Calculated properties

Crystal; Space group; System; Theory; Result
Ba2Co5P4; C2/m; -; r2SCAN; "shear elastic modulus 55 GPa; Young's modulus of elasticity 137 GPa"
Ca2RuH6; Fm-3m, no. 225; -; r2SCAN; "H2 release energy 2.14 eV per molecule; mass loss as H2 in the first decomposition step 3.23 %"
MoRh2Cu; P2/m; -; r2SCAN; mean atomic volume 13.6 Å^3/atom
CuNiFeS4; C2/m, no. 12; -; r2SCAN+rVV10; "mass per unit volume 4.21 g/cm³; cohesive energy (E_coh) 4.16 eV/atom; total density of states (TDOS) at E_F 0.347 per eV per atom"
beta-B2O3; Cmc21; -; QSGW; E_g^dir (QSGW) 13.74 eV
IrTeF7; P21/m, no. 11; -; r2SCAN+rVV10; mean atomic volume 16.0 Å^3/atom
IrO3 (iridium trioxide); Cmcm, no. 63; -; r2SCAN+rVV10; ΔH_f -0.49 eV/atom
RhZrTe4; C2/m; -; r2SCAN+rVV10; "mass per unit volume 7.12 g/cm³; energy above the convex hull of competing phases 25 meV/atom; cohesive energy (E_coh) 4.38 eV/atom; total density of states (TDOS) at E_F 0.28 per eV per atom"
Fe2InIrO6; P-3m1; -; r2SCAN; mean atomic volume 11.3 Å^3/atom
Mg2Sc2O5; Cmcm, no. 63; -; r2SCAN; net magnetic moment μ 0.00 Bohr magnetons per atom
ThC (thorium monocarbide); C2/m, no. 12; (10-1) surface; r2SCAN; work function Φ 2.89 eV
NiScAlS4; P2/c, no. 13; -; r2SCAN+rVV10; "largest local moment 1.35 Bohr magnetons; magnetic polarization J 0.00 T; min(E_non-FM) − E_FM -24 meV per magnetic atom"
YFe4Ga8; I4/mmm, no. 139; -; r2SCAN; ΔH_f -0.24 eV/atom
LiBC; P63/mmc; -; AFQMC on cohesion (with the RPA's size correction); "AFQMC atomization energy per atom 5.49 eV/atom; fraction of the cohesive energy due to electron correlation 27 %"
Si2CO6; I41/amd, no. 141; -; r2SCAN; ΔH_f -2.45 eV/atom
ScCrCAs(10-12); P63mc, no. 186; -; r2SCAN; surface energy σ 1.55 J/m2
MoMn3AlAs4; P4/m; -; r2SCAN+rVV10; net magnetic moment μ 0.00 Bohr magnetons per atom
Ag3Fe3Ga2O3F12; R32; -; r2SCAN; mean atomic volume 13.4 Å^3/atom
InCr2BS6; Pna21, no. 33; -; r2SCAN+rVV10; "largest local moment 2.61 Bohr magnetons; magnetic polarization J 0.00 T; min(E_non-FM) − E_FM -19 meV per magnetic atom"
LiBe3BO5; P21; -; diffusion Monte Carlo on cohesion (with LDA's fixed nodes, against r2SCAN); DMC correction to E_coh -0.13 eV/atom
Nb8Mn12Be3Al; P2/m; (10-2) surface; r2SCAN; surface energy σ 2.49 J/m2
ZrBe3; R-3m, no. 166; -; r2SCAN; ΔH_f -0.18 eV/atom
TiGeNbTe4; P-1, no. 2; -; r2SCAN+rVV10; "largest local moment 0.35 Bohr magnetons; magnetic polarization J 0.00 T; magnitude of the spin polarization at the Fermi level 0.00 %; min(E_non-FM) − E_FM -8 meV per magnetic atom"
Re6MnB3; P63mc, no. 186; -; PBEsol; compression modulus 359 GPa